* CaGaB3O7 (space group Cmme): derived from a search for surface states (r2SCAN) (remark: may differ on a face or cut of like energy) share of the crystal's semilocal gap that the face keeps 84 %
* monoclinic RaAgAuGeS4 (space group C2): derived from a search for surface states (r2SCAN) share of the crystal's semilocal gap that the face keeps 100 %
* monoclinic MgCdBe2Te4 (space group Pc): derived from a search for surface states (r2SCAN+rVV10) (remark: may differ on a face or cut of like energy) share of the crystal's semilocal gap that the face keeps 94 %
* tetragonal Mg9Sb2PN3 (space group P4/mmm): derived from a search for surface states (r2SCAN) share of the crystal's semilocal gap that the face keeps 69 %
* Ag2Al6AsP3S4 (space group Pm): derived from a search for surface states (r2SCAN) share of the crystal's semilocal gap that the face keeps 98 %
* trigonal SrCa2O3 (space group P-3m1): derived from a search for surface states (r2SCAN) share of the crystal's semilocal gap that the face keeps 82 %
* tetragonal CdZnBe2Te4 (space group I-4): derived from a search for surface states (r2SCAN+rVV10) share of the crystal's semilocal gap that the face keeps 96 %
* orthorhombic AlSiCN (space group Pca2_1): derived from a search for surface states (r2SCAN) (remark: may differ on a face or cut of like energy) share of the crystal's semilocal gap that the face keeps 70 %
* orthorhombic InS (space group Pnnm): derived from a search for surface states (r2SCAN) (remark: may differ on a face or cut of like energy) share of the crystal's semilocal gap that the face keeps 85 %
* monoclinic Al4Ge3O12 (space group P2/m): derived from a search for surface states (r2SCAN) (remark: may differ on a face or cut of like energy) share of the crystal's semilocal gap that the face keeps 80 %
* orthorhombic ZnBeSi2N4 (space group Pmc2_1): derived from a search for surface states (r2SCAN) share of the crystal's semilocal gap that the face keeps 92 %
* triclinic Cu3Ga3Si5P8S4 (space group P1): derived from a search for surface states (r2SCAN) (remark: may differ on a face or cut of like energy; a learned potential puts a cut that couldn't be used 0.08 J/m² lower) share of the crystal's semilocal gap that the face keeps 10 %
* orthorhombic MgBe4Se2S3 (space group Imm2): derived from a search for surface states (r2SCAN+rVV10) (remark: may differ on a face or cut of like energy) share of the crystal's semilocal gap that the face keeps 97 %
* ZnSO4 (space group Pnma): derived from a search for surface states (r2SCAN) (remark: the crystal distorts in a learned potential) share of the crystal's semilocal gap that the face keeps 92 %
* HgCdAl4Te8 (space group C2): derived from a search for surface states (r2SCAN+rVV10) share of the crystal's semilocal gap that the face keeps 70 %
* hexagonal InGaO3 (space group P6_3/mmc): derived from a search for surface states (r2SCAN) share of the crystal's semilocal gap that the face keeps 67 %